DFT results

crystal & symmetry & system & functional & remark & result \\
\hline
hexagonal germanium oxide & - & complex formed by germanium-site yttrium and germanium-site aluminum, in its lowest form at each charge & r2SCAN & not checked against measurements & defect relaxation volume for q = 0 18.0 Å3; rate of change of formation energy with (001) in-plane biaxial tensile strain at charge 0 -131 meV/%; strain sensitivity of the defect formation energy under [100] uniaxial tensile stress, signed minimum over orientations (q = 0) -115 meV/%; dE_f/dε for uniaxial stress ∥ [100] (ε > 0 in tension, q = 0, max. over orientations) 17 meV/% \\
glassy CaMgSi$_2$O$_6$ & - & one triplet O2 molecule, at one cell's bottleneck, in a ring of 2 Ca, 4 Si and 6 O atoms, centred 1.47 Å from the nearest atom of the undisturbed glass, closest contact O to O 2.34 Å & r2SCAN+rVV10 & not checked against measurements; a learned potential made the glass; bonds of the glass change; the search can miss sites where the gas takes an electron or reacts & overall permeation barrier along the optimal minimum-energy path (MEP) through the glass, referenced to the isolated gas species 1.51 eV; migration barrier from the lowest-energy site to the highest saddle point on the most favorable path through the glass 1.28 eV; ZPE correction to the activation energy of permeation 0.04 eV \\
wurtzite ZnO & P63mc & Mg on Zn's site next to a vacancy of O, net spin 0 μB at charge +2 and 1 μB at charge +1 & HISS & one charge is never the lowest (negative U); the pair isn't bound at some charges; from an extrapolated curve; such values missed their lab check & reorganisation energy λ for q = +1, starting at the q = +2 equilibrium geometry 1.17 eV; S$_{HR}$ in charge state +1, from the geometry of charge state +2 58 \\
4H-silicon carbide & - & complex formed by a silicon-on-carbon antisite defect and silicon-site aluminum, on the quasi-cubic site of C and the quasi-cubic site of Si, net spin 0 μB at charge +1 and 1 μB at charge 0 & HISS & such values missed their lab check & vertical luminescence energy for conduction-band electron capture, initial defect charge +1 2.25 eV; Franck-Condon photoionization energy for electron release from charge 0 3.34 eV; vertical transition energy for radiative hole capture, initial charge state 0 0.34 eV; vertical absorption energy for exciting a valence band electron to the defect at charge +1 1.43 eV \\
rearranged fluorinated hex-La$_2$O$_3$(0001) carrying F and 6.7 adsorbed HF per nm² & - & 1.20 nm² cell & r2SCAN+rVV10 & a rebuilt layer, which a real surface needn't reach & no. of broken back bonds (whole cell) 18 \\
non-crystalline Ga-Zn oxide of metal composition Ga:Zn = 1:1 & - & interstitial H (charge -1; with two electrons trapped on metals) & r2SCAN & not checked against measurements; a learned potential made the glass; without the cell's charged background, about 0.2 eV higher per unit of positive charge; with the core hole its sign may differ; some sites may ionize in a larger cell; most sites include a lasting rearrangement of the glass & O 1s core-level shift ΔE$_B$ in the initial-state approximation, averaged over O within 4 Å of the defect excluding hydroxyl groups and referenced to those atoms without the defect (mean value for 33 sites) -0.05 eV; ΔBE(O 1s) (initial state, with defect minus without for the same atoms, mean over non-OH O at r ≤ 4 Å from the defect, min over 33 sites) -0.26 eV; initial-state O 1s binding energy shift (averaged over non-hydroxyl O within 4 Å of the defect, relative to the same atoms in the defect-free structure, maximum of 33 sites) 0.21 eV \\
clean Co(0001) & - & Cl atom (bonded to Mo, and to 3 Co of the surface) of intact adsorbed MoOCl4, coverage 1.19 per nm² & PBEsol ΔSCF on r2SCAN+rVV10 geometries & not checked against measurements; at best metastable, as a reacted form is lower & Cl 2p3/2 binding energy shift relative to Cl bonded to Mo in gas-phase MoOCl$_4$ (work function of the adsorbate-free surface added) -1.83 eV \\
gaseous Mg(EtCp)(NH2) & - & name: amido(ethylcyclopentadienyl)magnesium & ωB97M-V//ωB97X-D3(BJ) & not checked against measurements & VIE 8.20 eV; adiabatic IP 8.02 eV \\
pristine C54 TiSi$_2$(001) & - & C atom (in C9H17N2Zr; bonded to H, 2 C and Zr; one of 5 alike) of reacted ZrCp(NMe2)3 (split into C9H17N2Zr (on Si and Ti) and C2H6N (on Ti)), coverage 0.64 per nm² & r2SCAN on r2SCAN+rVV10 geometries & the thin slab distorts; the surface is metastable, as it has a lower form; other products may be lower; a charge-transfer final state, so the main line may lie higher & C Bader charge (core-hole state, incl. hole charge) -1.30 e; adsorbate Bader electron gain in the core-hole state (overstates charge transfer) 0.73 \\
cubic diamond (carbon) & - & substitutional selenium impurity, net spin 0 μB at charge +2 and 1 μB at charge +1 & DD-r2SCAN & such values missed their lab check & reorganisation energy λ for q = +2, starting at the q = +1 equilibrium geometry 0.67 eV; S$_{HR}$ in charge state +2, from the geometry of charge state +1 14; effective mode energy in charge state +2, one-dimensional +2/+1 configuration coordinate 49 meV; reorganisation energy λ for q = +1, starting at the q = +2 equilibrium geometry 0.53 eV; S$_{HR}$ in charge state +1, from the geometry of charge state +2 11; effective mode energy in charge state +1, one-dimensional +2/+1 configuration coordinate 49 meV \\
amorphous SiO2 of low density & - & reaction Si-O + HCl → Si-Cl + H-O of one molecule with one Si-O bond, at one 1.64 Å bond picked for a low product, with the attacked Si bonded to 4 O, and the leaving O to 2 Si at an angle of 134° to the bond & PBE0-D3(BJ) on r2SCAN+rVV10 geometries & the glass is a bond-switching model & theoretical gamma-point energy gap of the simulation cell before exposure to the molecule 8.32 eV; theoretical Γ–Γ gap of the periodic cell at the reactant-complex geometry 7.80 eV; theoretical band gap E$_g$ at Γ for the transition structure 7.15 eV; theoretical zone-centre energy gap of the cell at the product geometry 7.98 eV \\
antipolar orthorhombic Pbca Hf$_{0.5}$Zr$_{0.5}$O$_2$ with a europium cation fraction of 6.25% and a compensating oxygen-vacancy concentration of 1.56% of O sites & - & stress-free, one quasi-random Hf15Zr15Eu2O63 cell & r2SCAN+rVV10 & - & mean Bader charge on Eu atoms 2.20 e; mean Bader charge on Hf atoms 2.73 e; mean Bader charge on Zr atoms 2.69 e; mean Bader charge on O atoms -1.36 e \\
net deposition reaction MoBr$_4$(g) + 10/3 SiH$_3$N(CH$_3$)$_2$(g) = MoSi$_2$(s) + 4/3 SiBr$_3$N(CH$_3$)$_2$(g) + 2 CH$_3$NCH$_2$(g) + 6 H$_2$(g) & - & - & ωB97M-V with measured sublimation enthalpies and rev-vdW-DF2's formation energy of the solid & this method missed its lab check & 298 K reaction enthalpy -2.62 eV \\
P63mc phase of ZnO incorporating 1.2×10²¹ As atoms per cm³ in place of 2.78% of its Zn atoms & - & periodic array of neutral dopants, at the undoped r2SCAN lattice, site symmetry m, no spin-orbit coupling & LAK on r2SCAN geometries & not checked against measurements; another form is close in energy, and other methods may prefer it & doping-induced shift of the lowest level of the split conduction band edge -1.296 eV; spectral weight of the lowest level of the split conduction band edge 15 %; doping-induced energy shift of the second level from the bottom of the split CB edge manifold 0.260 eV; spectral weight of the second-lowest CBM-derived level 79 % \\
m-zirconium oxide & - & complex formed by zirconium-site tantalum and zirconium-site strontium, charge 0, spin 1/2, about C1 symmetry, nucleus: Zr with 7 O at 2.03 to 2.47 Å, 2.04 Å from the atom with the most spin & HSE06 & this charge is never the stable one & e²qQ/h (⁹¹Zr) 29.8 MHz; EFG asymmetry (V$_{xx}$ − V$_{yy}$)/V$_{zz}$ 0.44; site spin magnetisation (Voronoi-cell integration) -0.018 electrons; l = 0 projected spin population in the atom's PAW sphere -0.003 electrons; p-orbital spin population in the atom's PAW sphere -0.001 electrons; d-orbital spin population in the atom's PAW sphere -0.013 electrons \\
Mo(NH$_3$)P(PF$_3$)$_2$* dissociation to MoP(PF$_3$)$_2$* + NH$_3$* on β-Mo$_2$N(001) (Mo/N termination) & - & - & harmonic transition-state theory on rev-vdW-DF2 & this method missed its lab check on barriers & log10(k$_f$/s⁻¹) at 200 °C 2.1; log10(k$_f$/s⁻¹) at 300 °C 4.0; log10(k$_f$/s⁻¹) at 400 °C 5.4 \\
cubic hafnium monocarbide (HfC) & Fm-3m, cubic & (111) slab, 16.1 Å slab, relaxed in the 1×1 cell, cut between atomic planes 1.34 Å apart, with Hf outermost on one side and C on the other, on the side cut with C outermost, for the outermost C atom & r2SCAN & r2SCAN probably overstates the clean faces' magnetism; may depend on the slab's thickness & outward relaxation relative to the bulk-terminated position -0.76 angstrom; displacement parallel to the surface from the ideal bulk site 1.89 angstrom; Bader effective charge Q -1.19 e; closest C–C separation 1.91 angstrom; site-resolved magnetic moment 0.02 Bohr magnetons \\
reaction Cu(P(CH3)3)(Cp)* → Cu(P(CH3)3)* + (Cp)* on Cu(111) & - & - & harmonic transition-state theory on rev-vdW-DF2 & this method missed its lab check on barriers; no saddle, as the path falls straight to the products & log10(k$_f$/s⁻¹) at 200 °C 11.6; log10(k$_f$/s⁻¹) at 300 °C 11.7; log10(k$_f$/s⁻¹) at 400 °C 11.7; 300 °C reverse rate constant per site at unit coverages, log10(k/s⁻¹) 9.6; log10 of the reactive uptake coefficient per gas-surface collision at T = 300 °C 0.0 \\
surface reaction MoF₅* + SiI₃* ⟶ MoF₄* + SiFI₃* on the Si-terminated Mo₅Si₃(110) slab & - & - & rev-vdW-DF2 & - & Mo-F separation at the saddle point for the dissociating bond 2.03 angstrom; TS F···Si distance (bond formation) 2.28 angstrom; imaginary frequency of the transition state (magnitude, rigid slab) 147 1/cm; total net Bader charge of the adsorbed species in the TS geometry -1.18 e; zero-point energy contribution to the forward activation barrier -0.04 eV \\
cubic palladium (Pd) & Fm-3m, cubic & bound vacancy–bromine pair & RPBE on rescaled r2SCAN geometries & not checked against measurements; run without spin, though r2SCAN would give the crystal moments; the small cell strains the interstitial, raising its energy & log10 of the vacancy concentration per host atom required to trap 50% of the Br at 100 °C -50.6; log10 of the vacancy concentration per host atom required to trap 50% of the Br at 400 °C -28.8; log10 of the vacancy concentration per host atom required to trap 50% of the Br at 800 °C -18.8 \\
single Au adatom on clean InAs(110) & - & - & transition-state theory on r2SCAN+rVV10 & this method missed its lab check on barriers; the adatom is metastable, as it's lower once it enters or rearranges the surface; the program warned about an electronic state; only a scale, as the barrier is under 3 kT & per-path rate constant for hopping in the lowest-barrier direction at 250 °C 7.2e+10 s⁻¹; per-path rate constant for hopping in the lowest-barrier direction at 400 °C 1.3e+11 s⁻¹ \\
atomic nitrogen adsorbed on iridium (211) with NH preadsorbed at 9.1 per nm² & - & 1.09 nm² cell & rev-vdW-DF2 & - & sum of net atomic Bader charges over the adsorbate -0.75 e; work function shift upon adsorption 0.34 eV; upper end of the adsorbate's harmonic vibrational spectrum 555 1/cm \\
Ge–Si bond cleavage in Ge(OH)$_3$-SiH$_3$ (SiGe cluster model) by HF$_2$⁻ and NH$_4$⁺ in aqueous solution & - & 3 further explicit waters, etchant at 1 mol/L, its parts already together, associative path & ωB97M-V/C-PCM//B3LYP-D4 & this method missed its lab check; the change with temperature is unreliable; ωB97M-V's barriers for Ge and SiGe are far above those from measured etch rates & log10 k (Eyring, per bond, k in s⁻¹, 80 °C, 1 M preassociated etchant) -13.5 \\
grain boundary diffusion of Te along the Σ5 (310)[001] symmetric tilt grain boundary in fcc Rh & - & - & r2SCAN & this method missed its lab check & Te_Rh–V_Rh pair migration barrier along [001] 1.36 eV; Te_Rh–V_Rh pair migration barrier along [1-30] 1.52 eV; E$_m$(Te_i) along [1-30], interstitial or interstitialcy 0.75 eV \\
amorphous SiO2 on β-Ga2O3(001) & - & O atom (bonded to 2 Si at 1.61 to 1.62 Å with an angle of 136°; 6.1 Å into the amorphous SiO2 from the interface) in a stack & HSE06 ΔSCF & atoms' shifts narrowly missed their lab check; one small model of the interface; includes this model's interface dipole & ΔE$_B$(O 1s) relative to the average inside β-Ga$_2$O$_3$ 1.06 eV \\
elementary step Co(CH$_2$CHCH$_2$)(CO)$_3$* → Co(CH$_2$CHCH$_2$)(CO)$_2$* + CO* on CoSi(100) (Co/Si termination) precovered with 15.4 H per nm² & - & 1.56 nm² cell & rev-vdW-DF2 & this method missed its lab check on clean surfaces' barriers; an adsorbed state may be short-lived & forward activation barrier from the adsorbed reactant 0.43 eV \\
the aqueous cleavage of the Zr-O bond of Zr(OH)3-OZr(OH)3 (a cluster model of ZrO2) by NH2OH (by its O) & - & 3 further explicit waters, etchant at 1 mol/L, a path on which the metal first binds the new group & ωB97M-V/SMD//B3LYP-D4 & this method missed its lab check; the change with temperature is unreliable; the metal has fewer neighbors than in many solids, so may react far more easily than its film; the metal may hold too few waters; ωB97M-V's barriers on metals are below measured ones; forms with a further bridge, which can be much lower, were left out & effective activation Gibbs energy at 80 °C (maximum rise above the lowest preceding minimum, reactants included) 54.6 kJ mol⁻¹; decadic logarithm of the Eyring–Polanyi rate per bond in s⁻¹ at 80 °C with etchant at 1 mol dm⁻³ 4.8 \\
glassy Zn$_2$SiO$_4$ & - & reaction Si-O + H2 → Si-H + H-O of one molecule with one Si-O bond, at one 1.6 Å bond picked as typical, with the attacked Si bonded to 4 O, and the leaving O to 1 Si and 2 Zn at angles of 96° and 149° to the bond & r2SCAN on r2SCAN+rVV10 geometries & the same calculation in r2SCAN+rVV10 missed its lab check on reaction energies; a learned potential made the glass; other bonds change too; the search is unsure in glasses with a metal; reducing the cations instead may be far more favourable; the attacked bond doesn't fully break & reaction energy relative to the gas-phase molecule and the pristine glass (negative = exothermic) 1.21 eV \\
C on O's site with added H near the interface of amorphous SiO2 on amorphous InGaZnO4 (model 2) & - & 3.7 Å into the amorphous InGaZnO4 from interface 1 & HSE06 & one site in one model; one charge is only metastable; the glass itself may hold the carrier; the passivant doesn't stay bonded at the defect; includes a wider rearrangement of the stack; an unsure charge correction; its depth differs with its charge; this method missed its lab check & E(+7/+5) − E$_V$, with E$_V$ of amorphous InGaZnO$_4$ 2.99 eV; E(+7/-1) − E$_V$, with E$_V$ of amorphous InGaZnO$_4$ 2.63 eV; E(+5/+3) − E$_V$, with E$_V$ of amorphous InGaZnO$_4$ 2.67 eV \\
clean W(110) & - & band of the symmetric W-O stretch of O bonded to Mo and three W (one mode per cell) at the reacting site after the step MoO2Cl* → MoO2* + Cl* (earlier: MoO2Cl2 dissociates at its bond to Cl), 1.1 nm² cell & rev-vdW-DF2 & such values missed their lab check in r2SCAN+rVV10; other bonds also changed, which the equation doesn't show; the product may have lower forms & harmonic vibrational frequency 461 1/cm \\
InGaZnO$_4$ quenched into the amorphous state at 3 K ps⁻¹ & - & O atom (bonded to 2 In and 2 Zn; 2.79 Å from the defect) at an O vacancy holding two H (charge 0; as two H on metals; the missing O was bonded to 2 In and 2 Zn; nearest metals In at 2.0 Å, Zn at 2.0 Å, Zn at 2.2 Å, In at 2.7 Å and Ga at 3.3 Å) & HSE06 on r2SCAN geometries & such values missed their lab check; a learned potential made the glass & ¹⁷O NMR quadrupolar coupling parameter C_Q 2.46 MHz \\
Pca2_1 HfO$_2$ (100) slab in vacuum (6 cation layers) & - & polar axis c, 1×2 cell, bare, doped with 2 Sm for Hf and 1 O vacancy per 51 Å² cell, dopants in the second cation layer & PBEsol on r2SCAN+rVV10 geometries & not checked against measurements & solution energy of Sm taking up bixbyite Sm$_2$O$_3$ and giving off monoclinic HfO$_2$ 0.520 eV per Sm; vacuum-level offset of the doped film minus that of the undoped film (dopant-side face relative to the opposite face) -0.62 eV \\